DFT results

[HSE06 on r2SCAN geometries] MgZnO2 (Pmc21) with Nb on 12.5% of the Zn sites (2.6×10²¹ cm⁻³), ordered alloy, periodic array of neutral dopants, at the undoped r2SCAN lattice, site symmetry m, no spin-orbit coupling (remark: not checked against measurements; the host is distorted throughout the cell; another form is close in energy, and other methods may prefer it): mean energy of the second-lowest majority-spin Nb d level in the conduction band above the valence band edge = 6.51 eV, bottom of the second-lowest Nb d level in the conduction band in the majority-spin channel, referenced to the valence band maximum = 6.34 eV, top of the second-lowest majority-spin Nb d level in the conduction band above the valence band edge = 6.79 eV, electron occupancy of the next-to-lowest majority-spin Nb d level lying in the conduction band = 0.0 %, Nb character of the second-lowest majority-spin Nb d resonance in the conduction band = 63 %